DFT results

Crystal & Symmetry & System & Method & Calculated smallest direct gap [eV] & Median energy of the optical transitions [eV] \\
\hline
NiN$_4$H$_6$O$_4$ & C2/m, #12 & pressure: 2 GPa & DFT-HSE06 & 3.485 & 8.641 \\